DFT results

Task: estimate the DFT-LDA result for RbIBr2 [P63/mmc, hexagonal].
Answer: hole eff. mass (directional harmonic avg.) 1.572 mₑ, elastic tensor component C11 13.83 GPa, elastic tensor component C12 10.00 GPa, elastic tensor component C13 11.81 GPa and elastic tensor component C33 20.03 GPa

Q: What does DFT-LDA give for NaAgAl2S2Te2 [C2, monoclinic] (remark: doubtful)?
A: The hole eff. mass (directional harmonic avg.) is 0.402 mₑ.

Q: What does r2SCAN meta-GGA give for Cd3HgS3Te [Pmm2, orthorhombic] (remark: doubtful)?
A: The hole eff. mass (directional harmonic avg.) is 0.212 mₑ.

Task: estimate the r2SCAN meta-GGA result for CsAlSi [P63/mmc, hexagonal] (remark: doubtful: the gap is so narrow that the bands may be inverted).
Answer: hole eff. mass (directional harmonic avg.) 0.247 mₑ

Task: estimate the EV93 result for LiBaAs [P63/mmc].
Answer: hole eff. mass (directional harmonic avg.) 0.322 mₑ

Task: estimate the r2SCAN+D3(BJ) result for ordered Si0.75Ge0.25N [Pm, monoclinic].
Answer: hole eff. mass (directional harmonic avg.) 0.429 mₑ, maximum phonon frequency at Γ (simulation cell) 996.8 cm-1 and mixing enthalpy with respect to Pnnm SiN and Pnnm GeN 3.847 meV/atom

Task: estimate the r2SCAN meta-GGA result for Mg3Cd2ZnSe6 [P-4m2, tetragonal].
Answer: hole eff. mass (directional harmonic avg.) 0.436 mₑ

Q: What does DFT (PBEsol) give for Na2SiTeO6 [R3] (remark: doubtful)?
A: The hole eff. mass (directional harmonic avg.) is 5.378 mₑ.

Q: What does DFT (PBEsol) give for Cs2LiInI4 [P2/m] (remark: doubtful)?
A: The hole eff. mass (directional harmonic avg.) is 0.744 mₑ.

Task: estimate the DFT-LDA result for Ca2SnTe3 [Immm, orthorhombic].
Answer: hole eff. mass (directional harmonic avg.) 0.265 mₑ

Q: What does r2SCAN meta-GGA give for Cs3OI [Pm-3m]?
A: The hole eff. mass (directional harmonic avg.) is 0.998 mₑ.

Q: What does HSE06 hybrid DFT give for BaSrLaNbO6 [Cm, monoclinic] (remark: doubtful)?
A: The hole eff. mass (directional harmonic avg.) is 2.899 mₑ.

Task: estimate the GLLB-SC result for BaMgTe2 [R-3m, rhombohedral].
Answer: hole eff. mass (directional harmonic avg.) 0.367 mₑ

Q: What does DFT (PBEsol) give for CsPbIrH6 [P3m1, trigonal]?
A: The hole eff. mass (directional harmonic avg.) is 1.641 mₑ, the arithmetic mean of the Voigt and Reuss shear moduli is 10.84 GPa, the polycrystalline Young's modulus (Hill) is 27.68 GPa, the elastic tensor component C11 is 48.72 GPa and the elastic tensor component C12 is 19.73 GPa.

Task: estimate the MGGAC result for AuBiW2O8 [P-1, triclinic].
Answer: hole eff. mass (directional harmonic avg.) 2.778 mₑ

Task: estimate the r2SCAN+D3(BJ) result for Li3NbO4 [I-42m, tetragonal].
Answer: hole eff. mass (directional harmonic avg.) 2.205 mₑ

Q: What does r2SCAN meta-GGA give for Cu2SiS2Se [Imm2, orthorhombic] (remark: doubtful)?
A: The hole eff. mass (directional harmonic avg.) is 1.098 mₑ.

Q: What does r2SCAN+rVV10 give for NaRbTe [F-43m] (remark: doubtful)?
A: The hole eff. mass (directional harmonic avg.) is 8.904 mₑ.

Task: estimate the r2SCAN meta-GGA result for Ca2GaIO6 [R3].
Answer: hole eff. mass (directional harmonic avg.) 3.314 mₑ

Task: estimate the r2SCAN meta-GGA result for Sr3BiBr3 [Pm-3m, cubic].
Answer: hole eff. mass (directional harmonic avg.) 0.339 mₑ

Q: What does BEEF-vdW give for HfZrN2O [I4mm, tetragonal] (remark: doubtful)?
A: The hole eff. mass (directional harmonic avg.) is 0.616 mₑ.

Task: estimate the DFT (PBEsol) result for Al2SiTe [I-42d, tetragonal].
Answer: hole eff. mass (directional harmonic avg.) 0.243 mₑ, arithmetic mean of the Voigt and Reuss shear moduli 29.07 GPa, polycrystalline Young's modulus (Hill) 74.49 GPa, elastic tensor component C11 82.52 GPa and elastic tensor component C12 43.70 GPa

Task: estimate the r2SCAN meta-GGA result for Hg2Cd2S3Se [P3m1].
Answer: hole eff. mass (directional harmonic avg.) 0.155 mₑ

Q: What does MN15-L give for HgSiAsH [P3m1, trigonal]?
A: The hole eff. mass (directional harmonic avg.) is 0.554 mₑ.